Computed values

[r²SCAN+SOC] CuPtPS2 in Cmc21 (remark: The undoped crystal's own electrons and holes change the coefficient by 10 μV/K or more up to 10¹⁹ per cm³ at 300 K, up to 10¹⁹ at 600 K and up to 10²⁰ at 900 K, and the second set's often at heavier doping and lower temperature too. Those values, of which some even have their sign reversed, hang on the gap, and on giving electrons and holes the same relaxation time. r2SCAN usually makes a gap too narrow. HSE06 gives these bands a gap of 0.71 eV): intrinsic electrical conductivity divided by the relaxation time at 300 K = 0.14 ×10¹⁸ per Ω m s, intrinsic electrical conductivity divided by the relaxation time at 600 K = 1.4 ×10¹⁸ per Ω m s, intrinsic electrical conductivity divided by the relaxation time at 900 K = 3.9 ×10¹⁸ per Ω m s
[HSE06+SOC] HfTiS₆ in No. 6: σ/τ in the direction of maximum conductivity at zero doping and T = 900 K = 0.0025 ×10¹⁸ per Ω m s, undoped conductivity-to-relaxation-time ratio in the second most conductive principal direction at 900 K = 0.00092 ×10¹⁸ per Ω m s, undoped electrical conductivity normalised by relaxation time τ (third principal axis, 900 K) = 6.2e-05 ×10¹⁸ per Ω m s
[HSE06+SOC] ZnSb₂ in No. 14: intrinsic electrical conductivity divided by the relaxation time at 600 K = 0.0024 ×10¹⁸ per Ω m s, intrinsic electrical conductivity divided by the relaxation time at 900 K = 0.063 ×10¹⁸ per Ω m s
[r²SCAN+SOC] wurtzite InP in P63mc: a-axis electrical conductivity per relaxation time σ/τ of the undoped material at 600 K = 5.4e-05 ×10¹⁸ per Ω m s, a-axis electrical conductivity per relaxation time σ/τ of the undoped material at 900 K = 0.0040 ×10¹⁸ per Ω m s, c-axis electrical conductivity per relaxation time σ/τ of the undoped material at 600 K = 6.1e-05 ×10¹⁸ per Ω m s, c-axis electrical conductivity per relaxation time σ/τ of the undoped material at 900 K = 0.0047 ×10¹⁸ per Ω m s
[r²SCAN+SOC] Bi2Sn5S8 in P-3m1 (remark: The undoped crystal's own electrons and holes change the coefficient by 10 μV/K or more up to 10²⁰ per cm³ at 300 K, up to 10²⁰ at 600 K and up to 10²⁰ at 900 K, and the second set's often at heavier doping and lower temperature too. Those values hang on the overlap, and on giving electrons and holes the same relaxation time. r2SCAN can close a real gap. HSE06 gives these bands no gap): a-axis electrical conductivity per relaxation time σ/τ of the undoped material at 300 K = 16 ×10¹⁸ per Ω m s, a-axis electrical conductivity per relaxation time σ/τ of the undoped material at 600 K = 17 ×10¹⁸ per Ω m s, a-axis electrical conductivity per relaxation time σ/τ of the undoped material at 900 K = 20 ×10¹⁸ per Ω m s
[HSE06+SOC] Pb2Te3 in C2/c: intrinsic electrical conductivity divided by the relaxation time at 300 K = 0.00096 ×10¹⁸ per Ω m s, intrinsic electrical conductivity divided by the relaxation time at 600 K = 0.17 ×10¹⁸ per Ω m s, intrinsic electrical conductivity divided by the relaxation time at 900 K = 1.2 ×10¹⁸ per Ω m s
[r²SCAN+SOC] ErWC₂ in No. 62 (remark: The undoped crystal's own electrons and holes change the coefficient by 10 μV/K or more up to 10²¹ per cm³ at 300 K, up to 10²¹ at 600 K and up to 10²¹ at 900 K, and the second set's often at heavier doping and lower temperature too. Those values, of which some even have their sign reversed, hang on the overlap, and on giving electrons and holes the same relaxation time. r2SCAN can close a real gap): a-axis electrical conductivity per relaxation time σ/τ of the undoped material at 300 K = 120 ×10¹⁸ per Ω m s, a-axis electrical conductivity per relaxation time σ/τ of the undoped material at 600 K = 110 ×10¹⁸ per Ω m s, a-axis electrical conductivity per relaxation time σ/τ of the undoped material at 900 K = 110 ×10¹⁸ per Ω m s, intrinsic b-axis conductivity normalised by the relaxation time τ at 300 K = 290 ×10¹⁸ per Ω m s, intrinsic b-axis conductivity normalised by the relaxation time τ at 600 K = 290 ×10¹⁸ per Ω m s, intrinsic b-axis conductivity normalised by the relaxation time τ at 900 K = 290 ×10¹⁸ per Ω m s
[r²SCAN+SOC] CaAu₂GeSe₄ in No. 23 (remark: The undoped crystal's own electrons and holes change the coefficient by 10 μV/K or more up to 10¹⁸ per cm³ at 900 K, and the second set's often at heavier doping and lower temperature too. Those values hang on the gap, and on giving electrons and holes the same relaxation time. r2SCAN usually makes a gap too narrow. HSE06 gives these bands a gap of 1.52 eV): a-axis electrical conductivity per relaxation time σ/τ of the undoped material at 600 K = 7e-05 ×10¹⁸ per Ω m s, a-axis electrical conductivity per relaxation time σ/τ of the undoped material at 900 K = 0.0047 ×10¹⁸ per Ω m s, intrinsic b-axis conductivity normalised by the relaxation time τ at 600 K = 0.00013 ×10¹⁸ per Ω m s, intrinsic b-axis conductivity normalised by the relaxation time τ at 900 K = 0.0083 ×10¹⁸ per Ω m s, c-axis electrical conductivity per relaxation time σ/τ of the undoped material at 600 K = 8.9e-05 ×10¹⁸ per Ω m s, c-axis electrical conductivity per relaxation time σ/τ of the undoped material at 900 K = 0.0057 ×10¹⁸ per Ω m s
[r²SCAN+SOC] iron trigallide in No. 136 (remark: The undoped crystal's own electrons and holes change the coefficient by 10 μV/K or more up to 10¹⁹ per cm³ at 600 K and up to 10²⁰ at 900 K, and the second set's often at heavier doping and lower temperature too. Those values, of which some even have their sign reversed, hang on the gap, and on giving electrons and holes the same relaxation time. HSE06 gives these bands a gap of 0.94 eV): a-axis electrical conductivity per relaxation time σ/τ of the undoped material at 300 K = 2.4e-05 ×10¹⁸ per Ω m s, a-axis electrical conductivity per relaxation time σ/τ of the undoped material at 600 K = 0.023 ×10¹⁸ per Ω m s, a-axis electrical conductivity per relaxation time σ/τ of the undoped material at 900 K = 0.28 ×10¹⁸ per Ω m s, c-axis electrical conductivity per relaxation time σ/τ of the undoped material at 300 K = 5.4e-05 ×10¹⁸ per Ω m s, c-axis electrical conductivity per relaxation time σ/τ of the undoped material at 600 K = 0.045 ×10¹⁸ per Ω m s, c-axis electrical conductivity per relaxation time σ/τ of the undoped material at 900 K = 0.52 ×10¹⁸ per Ω m s
[r²SCAN+SOC] CaZrN₂ in No. 166 (remark: The undoped crystal's own electrons and holes change the coefficient by 10 μV/K or more up to 10¹⁸ per cm³ at 900 K, and the second set's often at heavier doping and lower temperature too. Those values hang on the gap, and on giving electrons and holes the same relaxation time. r2SCAN usually makes a gap too narrow. HSE06 gives these bands a gap of 1.38 eV): a-axis electrical conductivity per relaxation time σ/τ of the undoped material at 600 K = 0.0029 ×10¹⁸ per Ω m s, a-axis electrical conductivity per relaxation time σ/τ of the undoped material at 900 K = 0.077 ×10¹⁸ per Ω m s, c-axis electrical conductivity per relaxation time σ/τ of the undoped material at 600 K = 0.0023 ×10¹⁸ per Ω m s, c-axis electrical conductivity per relaxation time σ/τ of the undoped material at 900 K = 0.061 ×10¹⁸ per Ω m s
[r²SCAN+SOC] Cu2MgRh4S8 in R-3m (remark: The undoped crystal's own electrons and holes change the coefficient by 10 μV/K or more up to 10¹⁸ per cm³ at 300 K, up to 10²⁰ at 600 K and up to 10²¹ at 900 K, and the second set's often at heavier doping and lower temperature too. Those values, of which some even have their sign reversed, hang on the gap, and on giving electrons and holes the same relaxation time. r2SCAN usually makes a gap too narrow. HSE06 gives these bands a gap of 0.98 eV): a-axis electrical conductivity per relaxation time σ/τ of the undoped material at 300 K = 0.011 ×10¹⁸ per Ω m s, a-axis electrical conductivity per relaxation time σ/τ of the undoped material at 600 K = 0.70 ×10¹⁸ per Ω m s, a-axis electrical conductivity per relaxation time σ/τ of the undoped material at 900 K = 3.2 ×10¹⁸ per Ω m s, c-axis electrical conductivity per relaxation time σ/τ of the undoped material at 300 K = 0.0093 ×10¹⁸ per Ω m s, c-axis electrical conductivity per relaxation time σ/τ of the undoped material at 600 K = 0.71 ×10¹⁸ per Ω m s, c-axis electrical conductivity per relaxation time σ/τ of the undoped material at 900 K = 3.6 ×10¹⁸ per Ω m s
[r²SCAN+SOC] Bi₂GeTe₄ in No. 166 (remark: The undoped crystal's own electrons and holes change the coefficient by 10 μV/K or more up to 10¹⁹ per cm³ at 300 K, up to 10²⁰ at 600 K and up to 10²⁰ at 900 K, and the second set's often at heavier doping and lower temperature too. Those values hang on the gap, and on giving electrons and holes the same relaxation time. r2SCAN usually makes a gap too narrow. HSE06 gives these bands a gap of 0.07 eV): intrinsic electrical conductivity divided by the relaxation time at 300 K = 0.46 ×10¹⁸ per Ω m s, intrinsic electrical conductivity divided by the relaxation time at 600 K = 2.3 ×10¹⁸ per Ω m s, intrinsic electrical conductivity divided by the relaxation time at 900 K = 5.4 ×10¹⁸ per Ω m s
[HSE06+SOC] BiGeTe₃ in No. 12: undoped electrical conductivity normalised by relaxation time τ (third principal axis, 300 K) = 3.1 ×10¹⁸ per Ω m s, undoped electrical conductivity normalised by relaxation time τ (third principal axis, 600 K) = 7.4 ×10¹⁸ per Ω m s, undoped electrical conductivity normalised by relaxation time τ (third principal axis, 900 K) = 12 ×10¹⁸ per Ω m s
[HSE06+SOC] MgHgCd₂Se₄ in No. 121: a-axis electrical conductivity per relaxation time σ/τ of the undoped material at 900 K = 0.00050 ×10¹⁸ per Ω m s, c-axis electrical conductivity per relaxation time σ/τ of the undoped material at 900 K = 0.00049 ×10¹⁸ per Ω m s
[r²SCAN+SOC] monoclinic Pt₃Si (remark: The undoped crystal's own electrons and holes change the coefficient by 10 μV/K or more up to 10²¹ per cm³ at 300 K, up to 10²¹ at 600 K and up to 10²¹ at 900 K, and the second set's often at heavier doping and lower temperature too. Those values hang on the overlap, and on giving electrons and holes the same relaxation time): σ/τ in the direction of maximum conductivity at zero doping and T = 300 K = 90 ×10¹⁸ per Ω m s, σ/τ in the direction of maximum conductivity at zero doping and T = 600 K = 99 ×10¹⁸ per Ω m s, σ/τ in the direction of maximum conductivity at zero doping and T = 900 K = 110 ×10¹⁸ per Ω m s, undoped conductivity-to-relaxation-time ratio in the second most conductive principal direction at 300 K = 62 ×10¹⁸ per Ω m s, undoped conductivity-to-relaxation-time ratio in the second most conductive principal direction at 600 K = 71 ×10¹⁸ per Ω m s, undoped conductivity-to-relaxation-time ratio in the second most conductive principal direction at 900 K = 84 ×10¹⁸ per Ω m s
[HSE06+SOC] AuInO₂ in No. 166: intrinsic electrical conductivity divided by the relaxation time at 600 K = 0.0011 ×10¹⁸ per Ω m s, intrinsic electrical conductivity divided by the relaxation time at 900 K = 0.043 ×10¹⁸ per Ω m s
[r²SCAN+SOC] NaLi₅Sn₄ in No. 160 (remark: The undoped crystal's own electrons and holes change the coefficient by 10 μV/K or more up to 10²¹ per cm³ at 300 K, up to 10²¹ at 600 K and up to 10²¹ at 900 K, and the second set's often at heavier doping and lower temperature too. Those values, of which some even have their sign reversed, hang on the overlap, and on giving electrons and holes the same relaxation time. r2SCAN can close a real gap. HSE06 gives these bands no gap): a-axis electrical conductivity per relaxation time σ/τ of the undoped material at 300 K = 160 ×10¹⁸ per Ω m s, a-axis electrical conductivity per relaxation time σ/τ of the undoped material at 600 K = 170 ×10¹⁸ per Ω m s, a-axis electrical conductivity per relaxation time σ/τ of the undoped material at 900 K = 170 ×10¹⁸ per Ω m s, c-axis electrical conductivity per relaxation time σ/τ of the undoped material at 300 K = 120 ×10¹⁸ per Ω m s, c-axis electrical conductivity per relaxation time σ/τ of the undoped material at 600 K = 120 ×10¹⁸ per Ω m s, c-axis electrical conductivity per relaxation time σ/τ of the undoped material at 900 K = 110 ×10¹⁸ per Ω m s
[r²SCAN+SOC] YCuMgSe3 in P21/m (remark: The undoped crystal's own electrons and holes change the coefficient by 10 μV/K or more up to 10¹⁸ per cm³ at 900 K, and the second set's often at heavier doping and lower temperature too. Those values hang on the gap, and on giving electrons and holes the same relaxation time. r2SCAN usually makes a gap too narrow. HSE06 gives these bands a gap of 1.54 eV): σ/τ in the direction of maximum conductivity at zero doping and T = 600 K = 0.00094 ×10¹⁸ per Ω m s, σ/τ in the direction of maximum conductivity at zero doping and T = 900 K = 0.035 ×10¹⁸ per Ω m s, undoped conductivity-to-relaxation-time ratio in the second most conductive principal direction at 600 K = 0.00063 ×10¹⁸ per Ω m s, undoped conductivity-to-relaxation-time ratio in the second most conductive principal direction at 900 K = 0.024 ×10¹⁸ per Ω m s, undoped electrical conductivity normalised by relaxation time τ (third principal axis, 600 K) = 0.00014 ×10¹⁸ per Ω m s, undoped electrical conductivity normalised by relaxation time τ (third principal axis, 900 K) = 0.0055 ×10¹⁸ per Ω m s
[r²SCAN+SOC] ScPtP in No. 62 (remark: The undoped crystal's own electrons and holes change the coefficient by 10 μV/K or more up to 10²⁰ per cm³ at 300 K, up to 10²¹ at 600 K and up to 10²¹ at 900 K, and the second set's often at heavier doping and lower temperature too. Those values, of which some even have their sign reversed, hang on the overlap, and on giving electrons and holes the same relaxation time. r2SCAN can close a real gap. HSE06 gives these bands no gap): a-axis electrical conductivity per relaxation time σ/τ of the undoped material at 300 K = 19 ×10¹⁸ per Ω m s, a-axis electrical conductivity per relaxation time σ/τ of the undoped material at 600 K = 21 ×10¹⁸ per Ω m s, a-axis electrical conductivity per relaxation time σ/τ of the undoped material at 900 K = 24 ×10¹⁸ per Ω m s, intrinsic b-axis conductivity normalised by the relaxation time τ at 300 K = 23 ×10¹⁸ per Ω m s, intrinsic b-axis conductivity normalised by the relaxation time τ at 600 K = 27 ×10¹⁸ per Ω m s, intrinsic b-axis conductivity normalised by the relaxation time τ at 900 K = 33 ×10¹⁸ per Ω m s
[HSE06+SOC] Bi₃InS₆ in No. 160: a-axis electrical conductivity per relaxation time σ/τ of the undoped material at 600 K = 0.0020 ×10¹⁸ per Ω m s, a-axis electrical conductivity per relaxation time σ/τ of the undoped material at 900 K = 0.050 ×10¹⁸ per Ω m s
[HSE06+SOC] MgHg₂Se₂S in No. 36: intrinsic electrical conductivity divided by the relaxation time at 900 K = 0.0029 ×10¹⁸ per Ω m s
[HSE06+SOC] InSiTe₃ in No. 12: intrinsic electrical conductivity divided by the relaxation time at 600 K = 0.00092 ×10¹⁸ per Ω m s, intrinsic electrical conductivity divided by the relaxation time at 900 K = 0.034 ×10¹⁸ per Ω m s
[HSE06+SOC] AgCuHgSnS₄ in No. 82: intrinsic electrical conductivity divided by the relaxation time at 600 K = 0.0044 ×10¹⁸ per Ω m s, intrinsic electrical conductivity divided by the relaxation time at 900 K = 0.086 ×10¹⁸ per Ω m s
[HSE06+SOC] As2P in C2/m: σ/τ in the direction of maximum conductivity at zero doping and T = 900 K = 0.0018 ×10¹⁸ per Ω m s, undoped conductivity-to-relaxation-time ratio in the second most conductive principal direction at 900 K = 0.0014 ×10¹⁸ per Ω m s, undoped electrical conductivity normalised by relaxation time τ (third principal axis, 900 K) = 0.00073 ×10¹⁸ per Ω m s